TiPtAl2 [Pmc21]
functional: GGA-PBEsol
electronic DOS in a window of about ±0.2 eV centered on the Fermi energy: 0.753 states/eV per atom

Fe2Mn [P-3m1], -1.5% biaxial strain parallel to (10-10)
functional: GGA-PBE
electronic DOS in a window of about ±0.2 eV centered on the Fermi energy: 1.186 states/eV per atom
⟨v_F⟩: 2.856 10⁵ m/s
spin polarization around the Fermi energy: 49.02 %
max. atomic spin moment m_s: 2.079 Bohr magnetons
energy difference ΔE with respect to the unstrained lattice: 6.765 meV/atom
average of the two in-plane principal stresses (tension taken as positive): -6.298 GPa

MoRu6W [P-6m2]
functional: r2SCAN+rVV10
electronic DOS in a window of about ±0.2 eV centered on the Fermi energy: 0.971 states/eV per atom

PtPdGeSi [Pmn21], -1% uniaxial strain along [001]
functional: GGA-PBEsol
electronic DOS in a window of about ±0.2 eV centered on the Fermi energy: 0.251 states/eV per atom
energy difference ΔE with respect to the unstrained lattice: 0.709 meV/atom
uniaxial normal stress (compression negative): -1.517 GPa

AgLi3Nd2 [R-3m]
functional: GGA-PBEsol
electronic DOS in a window of about ±0.2 eV centered on the Fermi energy: 2.737 states/eV per atom
spin polarization around the Fermi energy: 73.09 %
max. atomic spin moment m_s: 3.388 Bohr magnetons

Ir2P3RuSc3 [Amm2], -1% biaxial strain parallel to (010)
functional: DFT-LDA
electronic DOS in a window of about ±0.2 eV centered on the Fermi energy: 0.509 states/eV per atom
energy difference ΔE with respect to the unstrained lattice: 3.603 meV/atom
average of the two in-plane principal stresses (tension taken as positive): -4.020 GPa

Cu3Rh [Cmmm], +1.5% biaxial strain in (001), no Poisson relaxation
functional: GGA-PBEsol
electronic DOS in a window of about ±0.2 eV centered on the Fermi energy: 0.745 states/eV per atom
⟨v_F⟩: 3.785 10⁵ m/s
energy difference ΔE with respect to the unstrained lattice: 6.290 meV/atom
average of the two in-plane principal stresses (tension taken as positive): 5.841 GPa

TlTaSe4 [P-6m2]
functional: r2SCAN+rVV10
electronic DOS in a window of about ±0.2 eV centered on the Fermi energy: 0.801 states/eV per atom

As2BiCl2Nb [P-6m2]
functional: rev-vdW-DF2
electronic DOS in a window of about ±0.2 eV centered on the Fermi energy: 0.554 states/eV per atom

Mn2NNi2 [Cmmm]
functional: PW91
electronic DOS in a window of about ±0.2 eV centered on the Fermi energy: 0.739 states/eV per atom
spin polarization around the Fermi energy: -26.54 %
max. atomic spin moment m_s: 2.653 Bohr magnetons

AsCuSiZr [P4/nmm], +2% biaxial strain parallel to (001)
functional: SCAN
electronic DOS in a window of about ±0.2 eV centered on the Fermi energy: 0.153 states/eV per atom

Sc3BPb [Pm-3m], +1.5% shear strain between [110] and [001]
functional: WC
electronic DOS in a window of about ±0.2 eV centered on the Fermi energy: 0.275 states/eV per atom

Co7Ir3 [P3m1], +1% biaxial strain parallel to (0001)
functional: GGA-PBEsol
electronic DOS in a window of about ±0.2 eV centered on the Fermi energy: 1.084 states/eV per atom
spin polarization around the Fermi energy: -20.26 %
max. atomic spin moment m_s: 1.650 Bohr magnetons
energy difference ΔE with respect to the unstrained lattice: 4.241 meV/atom
average of the two in-plane principal stresses (tension taken as positive): 5.683 GPa

Ru5Pt3Ag2 [Cmmm], +1.5% uniaxial strain along [100]
functional: GGA-PBE
electronic DOS in a window of about ±0.2 eV centered on the Fermi energy: 1.460 states/eV per atom
spin polarization around the Fermi energy: -0.09 %
max. atomic spin moment m_s: 0.372 Bohr magnetons
energy difference ΔE with respect to the unstrained lattice: 2.257 meV/atom
uniaxial normal stress (compression negative): 3.234 GPa

C15 Cr2Zr [Fd-3m]
functional: GGA-PBEsol
electronic DOS in a window of about ±0.2 eV centered on the Fermi energy: 0.657 states/eV per atom

TaMoN2 [P-3m1]
functional: RPBE
electronic DOS in a window of about ±0.2 eV centered on the Fermi energy: 0.410 states/eV per atom
⟨v_F⟩: 5.987 10⁵ m/s